DFT results

Q: What does r2SCAN-D4//ωB97X-D3(BJ) give for the gas-phase dissociation SiMe3(NHMe) → SiMe2(NHMe) + CH3 (remark: not checked against measurements)?
A: The bond dissociation energy at 0 K is 3.54 eV.

Task: estimate the r2SCAN-D4//ωB97X-D3(BJ) result for the gas-phase bond fission of ZrCl₂(NH₂)₂ yielding ZrCl(NH₂)₂ + Cl (remark: not checked against measurements).
Answer: bond dissociation energy at 0 K 5.09 eV

Q: What does ωB97M-V//ωB97X-D3(BJ) give for the gas-phase dissociation MoCp(CO)(NO) → MoCp(CO) + NO (remark: not checked against measurements; far from the other functionals; a ground state's spin is unsure)?
A: The bond dissociation energy at 0 K is 2.99 eV.

Task: estimate the CCSD(T)//ωB97X-D3(BJ) result for the gas-phase bond fission of TiF(NH₂) yielding Ti(NH₂) + F (remark: not checked against measurements).
Answer: bond dissociation energy at 0 K 6.64 eV

Q: What does PBE0-D3(BJ)//ωB97X-D3(BJ) give for the gas-phase dissociation SiMe(NCO) → SiMe + NCO (remark: not checked against measurements)?
A: The bond dissociation energy at 0 K is 4.75 eV.

Q: What does r2SCAN-D4//ωB97X-D3(BJ) give for the gas-phase dissociation PbO2 → PbO + O (remark: not checked against measurements)?
A: The bond dissociation energy at 0 K is 1.89 eV.

Task: estimate the B2GP-PLYP-D3(BJ)//ωB97X-D3(BJ) result for the gas-phase bond fission of ClF₂ yielding ClF + F (remark: not checked against measurements).
Answer: bond dissociation energy at 0 K 0.69 eV

Task: estimate the ωB97M-V//ωB97X-D3(BJ) result for the gas-phase bond fission of Zr(SiCl₃)Cl₃ yielding Zr(SiCl₃)Cl₂ + Cl (remark: not checked against measurements).
Answer: bond dissociation energy at 0 K 4.48 eV